{"formula": "ThSbSe", "sg": "P4/nmm", "xc": "AM05", "density of states N(E) averaged over approximately E_F ± 0.2 eV [states/eV per atom]": 0.425}
{"formula": "HfCoRuSi2", "sg": "Cmme", "xc": "SCAN", "density of states N(E) averaged over approximately E_F ± 0.2 eV [states/eV per atom]": 0.534}
{"formula": "CoCuGe2", "sg": "Pmn21", "xc": "PW91", "density of states N(E) averaged over approximately E_F ± 0.2 eV [states/eV per atom]": 0.390}
{"formula": "TiTaC2", "sg": "R-3m", "xc": "GGA-PBEsol", "density of states N(E) averaged over approximately E_F ± 0.2 eV [states/eV per atom]": 0.285}
{"formula": "WMoP2As2", "sg": "Cm", "case": "+1% uniaxial strain along [001]", "xc": "GGA-PBEsol", "density of states N(E) averaged over approximately E_F ± 0.2 eV [states/eV per atom]": 0.187, "E_strain [meV atom⁻¹]": 1.067, "σ_uniaxial (tensile > 0) [GPa]": 2.211}
{"formula": "Hf2TaS3Se3", "sg": "P3m1", "xc": "GGA-PBEsol", "density of states N(E) averaged over approximately E_F ± 0.2 eV [states/eV per atom]": 0.280}
{"formula": "NbAlB4", "sg": "Pmmm", "xc": "GGA-PBE", "density of states N(E) averaged over approximately E_F ± 0.2 eV [states/eV per atom]": 0.223, "polycrystalline shear modulus in the Voigt-Reuss-Hill approximation [GPa]": 144.1, "Hill-averaged Young's modulus [GPa]": 360.4}
{"formula": "Ta3Nb2Ru5", "sg": "P2/m", "case": "+6.75% shear strain between [001] and [010]", "xc": "MS2", "density of states N(E) averaged over approximately E_F ± 0.2 eV [states/eV per atom]": 0.593}